DFT results

formula & symmetry & case & method & remark & result \\
\hline
cubic AlP & - & under uniaxial strain of -0.8% in the [110] direction & GGA-PBEsol & - & total energy per atom referenced to zero strain 0.514 meV per atom; uniaxial stress σ (positive in tension) -1.000 GPa \\
zinc-blende HgSe & F-43m & biaxially strained by +1.2% in the (111) plane & Stillinger-Weber (force field) & - & total energy per atom referenced to zero strain 2.140 meV per atom; direction-averaged in-plane stress σ_ip (positive for tension) 1.005 GPa \\
Ba2PCl & R-3m & -1.6% uniaxial strain along [11-20] & GGA-PBEsol & - & total energy per atom referenced to zero strain 1.278 meV per atom; uniaxial stress σ (positive in tension) -0.720 GPa \\
CsSrCl3 & P1 & applied [100]–[010] shear of +0.75% & PET-OMat-S (machine-learned potential) & doubtful & total energy per atom referenced to zero strain 0.039 meV per atom; shear stress σ_s 0.046 GPa \\
CdZnO2 & P3m1 & -1% biaxial strain in the (0001) plane & PBE+D3(BJ) & - & total energy per atom referenced to zero strain 1.483 meV per atom; direction-averaged in-plane stress σ_ip (positive for tension) -1.348 GPa \\
Fe2RhCo & Cmmm & +0.5% biaxial strain in the (100) plane & MACE-MPA-0 (machine-learned potential) & - & total energy per atom referenced to zero strain 0.412 meV per atom; direction-averaged in-plane stress σ_ip (positive for tension) 1.061 GPa \\
Ti3NbO8 & P2/m & +3% biaxial strain in the (100) plane, other dimensions held & GGA-PBE & - & total energy per atom referenced to zero strain 24.92 meV per atom; direction-averaged in-plane stress σ_ip (positive for tension) 11.70 GPa \\
Hf3Zr2TiN6 & Cm & under uniaxial strain of +0.5% in the [100] direction & MACE-MPA-0 (machine-learned potential) & - & total energy per atom referenced to zero strain 0.333 meV per atom; uniaxial stress σ (positive in tension) 1.832 GPa \\
t-Te & - & under uniaxial strain of -1.5% in the [11-20] direction & GGA-PBEsol & - & total energy per atom referenced to zero strain 0.791 meV per atom; uniaxial stress σ (positive in tension) -0.512 GPa \\
BaSr2O3 & P-3m1 & under uniaxial strain of -3% in the [0001] direction & SevenNet-l3i5 (machine-learned potential) & - & total energy per atom referenced to zero strain 6.131 meV per atom; uniaxial stress σ (positive in tension) -3.319 GPa \\
In3GaSbAs3 & R3m & +0.5% biaxial strain in the (0001) plane & MACE-MPA-0 (machine-learned potential) & - & total energy per atom referenced to zero strain 0.465 meV per atom; direction-averaged in-plane stress σ_ip (positive for tension) 0.499 GPa \\
TiSiC2 & P3m1 & under uniaxial strain of +3% in the [1-100] direction & GGA-PBE & - & total energy per atom referenced to zero strain 8.797 meV per atom; uniaxial stress σ (positive in tension) 8.224 GPa \\
ZnCdGa4O8 & F-43m & -1.5% biaxial strain in the (001) plane & SevenNet-l3i5 (machine-learned potential) & - & total energy per atom referenced to zero strain 2.574 meV per atom; direction-averaged in-plane stress σ_ip (positive for tension) -2.439 GPa \\
Cd4HgSe5 & P3m1 & biaxially strained by +1.2% in the (0001) plane & r²SCAN & - & total energy per atom referenced to zero strain 1.897 meV per atom; direction-averaged in-plane stress σ_ip (positive for tension) 0.969 GPa \\
InGaAlP3 & Imm2 & biaxially strained by +1.5% in the (001) plane & GFN1-xTB (tight binding) & - & total energy per atom referenced to zero strain 2.950 meV per atom; direction-averaged in-plane stress σ_ip (positive for tension) 1.340 GPa \\
Ga2NP & P3m1 & (0001)-plane biaxial strain: +3%, cell clamped out of plane & revPBE & doubtful: it includes the strain energy of another functional's geometry & total energy per atom referenced to zero strain 8.546 meV per atom \\